Simulation summary

Compound	Space group	Case	Functional	Remark	Result	experimental value
monoclinic SrInClBr2	P21/m, no. 11	(010) face, 14.1-Å-thick slab	r²SCAN+SOC	-	surface energy 0.21 J/m2	-
Na3LaCl6	R-3	(11-20) surface, 14.0 Å film	HISS	-	electron affinity 2.00 eV	-
Mn2Co3Si	Cmmm	(010) surface, 11.9 Å film	PBEsol	-	surface energy 2.29 J/m2	-
tetragonal Mg4Pt5Cu	P4/mmm, no. 123	-	PBEsol	-	density of states within about 0.2 eV of the Fermi level 0.269 states/eV per atom; shear modulus (Hill average) 60.01 GPa; Young's modulus (Hill average) 158.8 GPa; elastic constant C11 244.8 GPa; elastic constant C12 74.25 GPa; elastic constant C13 136.3 GPa	-
cinnabar-type cadmium telluride	-	point defect Zn_Cd, 1/12 substitution	B1WC	-	calculated widest gap near the Fermi level 0.823 eV; calculated gap between filled and empty levels 0.823 eV	undoped CdTe (phase not stated): band gap = 1.5 eV (unstressed)
orthorhombic RhPtAl2	Cmmm, no. 65	-	SCAN+rVV10	-	density of states within about 0.4 eV of the Fermi level 0.289 states/eV per atom	-
Sc2C	P-3m1	P substituting for C, 1 in 9	HSE06	-	density of states within about 0.4 eV of the Fermi level 0.589 states/eV per atom	-
HfSeTe	F-43m	(110) surface, 11.0 Å film	HISS	doubtful: it includes the strain energy of another functional's geometry	surface energy 0.43 J/m2	-
monoclinic Mg3Cd4S6Se	Cm, no. 8	-	r2SCAN	-	lattice constant a 13.64 Å; lattice constant b 4.119 Å; lattice constant c 12.32 Å	-
hexagonal Sc3NiGa3Ge2	P-62m, no. 189	(10-10) face, 22.9-Å-thick slab	HSEsol	-	work function 3.57 eV	-
tetragonal In2GaAlAs4	P-4m2, no. 115	neutral point defect V_In, 32 atoms/cell	r2SCAN	-	mean outward shift of the defect site's first shell of neighbours -0.255 Å; largest shift of a host atom 0.266 Å	-
rhombohedral Cs3GaF6	R-3, no. 148	point defect S_F, 1/24 substitution	r²SCAN+rVV10	-	net spin moment of the cell 1 μB; largest spin moment on one atom 0.649 μB	-
YPdZnGe2	I-4m2	neutral Ge-on-Pd antisite, 25-atom cell	HSEsol	-	density of states within about 0.4 eV of the Fermi level 0.279 states/eV per atom	-
LiCa2NTe	P4/mmm	Zn substituting for Li, 1 in 6	AM05	doubtful: it includes the strain energy of another functional's geometry	substitution energy 0.90 eV	-
hexagonal tin ditelluride (SnTe2)	P63mc, no. 186	point defect Al_Sn, 1/8 substitution	MACE-MPA-0 (machine-learned potential)	doubtful: it includes the strain energy of another functional's geometry	substitution energy -0.38 eV	-
monoclinic HgMg2SeSTe	Cm, no. 8	-	HSE06	-	formation energy -0.98 eV/atom	-